DFT results

## Cr2Rh3Zn (P4/mmm)
optB86b-vdW results
calculated VBM–CBM gap: 0.00 eV

## Hg3S2Se (Cmc21)
HISS+SOC results
calculated VBM–CBM gap: 0.58 eV

## Lu2ZrO5(010) slab (Cmcm), 10.9 Å slab
HISS+SOC results
calculated VBM–CBM gap: 5.00 eV

## ZrRhAg2 (I4/mmm)
DFT-PBEsol results
calculated VBM–CBM gap: 0.00 eV

## AuAsO4(100) slab (I-4), 15.1 Å slab
HSEsol+SOC results
calculated VBM–CBM gap: 3.36 eV

## ZrTiGe2Te2 (P4mm)
DFT (LDA) results
calculated VBM–CBM gap: 0.00 eV

## ZrPdSn(010) slab (Pnma), 4.5 Å slab
DFT-PBEsol results
calculated VBM–CBM gap: 0.00 eV

## Ca2Ni3CuSi2(11-20) slab (P3m1), 6.0 Å slab
DFT-HSE06 results
calculated VBM–CBM gap: 0.00 eV

## ordered Sc2Te1.75Se1.25 (Pm)
DFT-PBEsol results
calculated VBM–CBM gap: 0.00 eV

## Li2SrSnSe4 (I-42m)
TASK results
calculated VBM–CBM gap: 2.64 eV

## Sr2NiCu3Si2 (P3m1), (11-20) surface, 10.2 Å film
WC results
calculated VBM–CBM gap: 0.00 eV

## ordered Sc2Te0.25Se0.75 (Amm2)
rMS-RPBEl results
calculated VBM–CBM gap: 0.00 eV